Simulation summary

We ran PBEsol+DMFT on VRh3 (Pm-3m) (-0.75% uniaxial strain along [111]) and found that its largest screened d-shell local moment in the paramagnetic phase is 0.108 μB, its largest unscreened (instantaneous) d-shell local moment is 1.853 μB and its mass enhancement factor is 1.197.
We ran PBEsol+DMFT on Cu2SbNS8 (C2) and found that its largest screened d-shell local moment in the paramagnetic phase is 0.009 μB and its largest unscreened (instantaneous) d-shell local moment is 0.591 μB.
We ran PBEsol+DMFT on MgY2Rh2 (Immm) and found that its largest screened d-shell local moment in the paramagnetic phase is 0.037 μB, its largest unscreened (instantaneous) d-shell local moment is 1.125 μB and its mass enhancement factor is 1.033.
We ran PBEsol+DMFT on WMoSi2C4 (P3m1) (-1% axial strain in the [0001] direction) and found that its largest screened d-shell local moment in the paramagnetic phase is 0.161 μB, its largest unscreened (instantaneous) d-shell local moment is 1.728 μB and its mass enhancement factor is 1.080.
When Ti2HfBi (P4/mmm) is calculated with PBEsol+DMFT, the largest screened d-shell local moment in the paramagnetic phase is 0.211 μB, the largest unscreened (instantaneous) d-shell local moment is 1.677 μB and the mass enhancement factor is 1.169.
We ran PBEsol+DMFT on PdSeO3 (P21/m) and found that its largest screened d-shell local moment in the paramagnetic phase is 0.026 μB and its largest unscreened (instantaneous) d-shell local moment is 0.789 μB.
When ScPdGa5 (P4/mmm) is calculated with PBEsol+DMFT, the largest screened d-shell local moment in the paramagnetic phase is 0.000 μB, the largest unscreened (instantaneous) d-shell local moment is 0.769 μB and the mass enhancement factor is 1.003.
We ran PBEsol+DMFT on VNi5 (Cmmm) and found that its largest screened d-shell local moment in the paramagnetic phase is 0.176 μB, its largest unscreened (instantaneous) d-shell local moment is 1.889 μB and its mass enhancement factor is 1.524.